## bare Cu(111) versus methylated amorphous SiO2 (SiOCH model) with 2.8 Si-CH3 per nm² and 1.4 OH per nm², initial uptake of Hf(NO3)4 with no inhibitor, 10 Pa precursor partial pressure
transition-state theory on r²SCAN+rVV10 (no better than guessing on published processes) results
remark: this method missed its lab check on sticking probabilities; first steps on ideal surfaces, not a film's selectivity; one patch of a glass that a learned potential made; the slab may have a lower form; this approach missed its lab check on selectivity; uptake on Cu(111) may be too high; uptake on SiOCH may be too high
log10 of the ratio of the uptake rate on Cu(111) to that on SiOCH at 150 °C: 0.5
log10 of the ratio of the uptake rate on Cu(111) to that on SiOCH at 250 °C: 1.5
log10 of the ratio of the uptake rate on Cu(111) to that on SiOCH at 350 °C: 2.3